crystal  symmetry  system  functional  remark  result  measured
Ga3B2As4Sb (11-20)  R3m  5.8 Å film  DFT (PBE)  doubtful  electron work function 4.93 eV  -
Sn2Zn2Ba (100)  P4/nmm  7.1 Å film  DFT (PBEsol)  -  electron work function 3.90 eV  -
Ga2AlInO6  R3  -  PBE+D3  doubtful: it includes the strain energy of another functional's geometry  E_f -2.18 eV per atom  -
Al3PAs2 (11-20)  P3m1  7.9 Å film  DFT (PBEsol)  -  ⟨dNN⟩ 2.391 angstrom; film thickness measured between the outermost atomic centers 6.560 angstrom; min. internuclear distance 2.328 angstrom  -
In3P2As  I-4m2  neutral missing In atom (next to 4 P), 30-atom cell, from the pure elements  PBE+D3  doubtful: it includes the strain energy of another functional's geometry  energy of formation 4.00 eV  -
costibite (cobalt antimony sulfide)  -  (100) facet, 8.9 Å film  DFT (PBE)  -  electron work function 4.67 eV  -
chalcopyrite magnesium silicon arsenide (110)  -  8.4 Å film  DFT (PBEsol)  -  surface energy per unit area 0.71 J/m²  -
Al3NiPt (11-20)  P3m1  6.2 Å film  DFT (PBE)  -  electron work function 4.61 eV  -
BiSbI6  R3  -  HSE06@PBE  -  computed energy band gap 2.73 eV  -
Co6MgSi4Ge2  P3m1  -  DFT (PBEsol)  -  mean density of states in a window of roughly ±0.4 eV centred on EF 0.495 states/eV per atom  -
ZnMg3O4  Pm-3m  -  r2SCAN meta-GGA  -  computed energy band gap 3.05 eV  -
silicon carbide (10-10)  P63/mmc  12.4 Å film  DFT (PBE)  -  mean density of states in a window of roughly ±0.2 eV centred on EF 0.346 states/eV per atom  -
nickel(II) sulfide (101)  P42/mmc  14.2 Å film  SCAN  doubtful: it includes the strain energy of another functional's geometry  surface energy per unit area 0.93 J/m²  -
NbTa2C3  P-3m1  -  DFT (PBEsol)  -  K0 337 GPa  -
γ-CuTi-type AgZr (001)  -  6.5 Å film  r²SCAN+rVV10  -  mean density of states in a window of roughly ±0.2 eV centred on EF 1.970 states/eV per atom  -
Al3Ga2P2As3  Imm2  -  DFT (PBEsol)  doubtful  CBM effective mass 0.36 m_e  -
Ti3TaSi4  Pmmm  neutral N at an interstitial site, 32-atom cell, from the pure elements  PET-MAD-S 1.6 (machine-learned potential)  -  energy of formation 0.34 eV  -
ZnCdMgTe3  P3m1  In substituting for Zn, 1 in 4  HSE06 hybrid DFT  -  computed HOMO-LUMO energy gap ΔEHL 0.000 eV  -
MgZr2O5  Cmcm  -  SevenNet-0+D3(BJ) (machine-learned potential)  -  atomic volume 13.7 A^3/atom  -
Al3Ni2Pt (010)  Cmmm  6.2 Å film  DFT (PBE)  doubtful: it includes the strain energy of another functional's geometry  surface energy per unit area 1.58 J/m²  -
InGaAl4P6  Cm  -  GFN1-xTB (tight binding)  -  atomic volume 22.3 A^3/atom  -
Co3MgO4  C2/m  -  PET-OMat-S (machine-learned potential)  not the ground state  Hill shear modulus 82.39 GPa; Young's modulus (Voigt–Reuss–Hill average) 209.5 GPa  -
Ir2RuTiO8  Pmmm  neutral missing Ir atom (site 1 of 2), 24-atom cell  DFT (PBE)  -  mean outward relaxation of the nearest neighbours around the defect 0.144 angstrom; largest displacement of a host atom 0.211 angstrom  -
AlGaAsSb (11-20)  R3m  4.2 Å film  r2SCAN meta-GGA  -  ionization energy 5.40 eV  -
In5P4As  Cm  neutral missing In atom (site 3 of 5), 30-atom cell  DFT (PBE)  doubtful: the moment doesn't fit the electron count, so bands are partly filled on this k-mesh  computed HOMO-LUMO energy gap ΔEHL 0.000 eV  -
Pt5Ru2Ge2Si2  P3m1  -  MACE-MPA-0 (machine-learned potential)  -  highest Gamma-point phonon wavenumber of the calculated cell 329.9 cm-1  -
wurtzite magnesium oxide (10-10)  P63mc  11.4 Å film  DFT (PBEsol)  -  surface energy per unit area 1.38 J/m²  MgO (phase not stated): surface energy 1.2 J/m² (single crystal, 77 K, approximate mean effective surface energy to initiate cleavage, pre-cracked and tested at -196 C, double-cantilever beam cleavage)
Pt3GeSi  Cmcm  Sb substituting for Ge, 1 in 6  DFT (PBE)  -  substitution energy 0.60 eV  -
YAuSn  P63mc  (10-10) surface, 16.3 Å film  MACE-MPA-0 (machine-learned potential)  -  surface energy per unit area 1.08 J/m²  -
polar orthorhombic zirconia (100)  -  5.3 Å film  RPBE  doubtful: the cells may differ in a second way, such as a distortion that only some of them made, so their differences needn't come from the stated change  electron affinity 3.21 eV  ZrO2 (phase not stated): electron affinity 2.07 eV
NbP  I41md  Zr substituting for Nb, 1 in 18  r²SCAN+SOC  doubtful: it includes the strain energy of another functional's geometry  substitution energy -0.31 eV  -
NiCo2FeB2  Cm  neutral missing Fe atom, 36-atom cell, from the pure elements  DFT (PBEsol)  -  energy of formation 1.84 eV  -